Simulation summary

According to LDA, TiZr2S2Se4 [P3m1] has a mean density of states in a window of roughly ±0.2 eV centred on EF of 0.157 states/eV per atom.
At the HSE level, Al3Mo2 [I4/mmm] (+2.4% biaxial strain in the (001) plane, other dimensions held) shows a mean density of states in a window of roughly ±0.2 eV centred on EF of 0.301 states/eV per atom, an elastic strain energy of 19.41 meV atom⁻¹ and a mean in-plane stress σ∥ (positive = tensile) of 8.002 GPa.
According to EV93, HfZrAg8 [C2/m] (+1.2% uniaxial strain along [100]) has a mean density of states in a window of roughly ±0.2 eV centred on EF of 0.448 states/eV per atom.
According to HSE, A15 niobium metal has a mean density of states in a window of roughly ±0.2 eV centred on EF of 0.924 states/eV per atom.